## tetragonal NbCo₂Pt [P4/mmm, No. 123], lattice parameters set to VCo₂Pt values
SevenNet-0 (machine-learned potential) results
bulk elastic modulus: 415 GPa

## tetragonal Hg₂PbSiP₄ [I-4, No. 82]
SG4 results
bulk elastic modulus: 70 GPa

## InGaB2N4 [P3m1]
LDA results
bulk elastic modulus: 229 GPa

## triclinic InHO [P-1, No. 2]
vdW-DF2 results
bulk elastic modulus: 23 GPa

## trigonal In₃Al₂BP₆ [P3m1, No. 156]
MACE-MPA-0 (machine-learned potential) results
bulk elastic modulus: 79 GPa

## tetragonal V₃In [P4/mmm, No. 123]
PBEsol results
bulk elastic modulus: 155 GPa

## rhombohedral AlSCl [R3m, No. 160]
PET-MAD-S 1.6+D3(BJ) (machine-learned potential) results
bulk elastic modulus: 29 GPa

## Ni4IrCu2 [C2/m]
PBEsol results
bulk elastic modulus: 231 GPa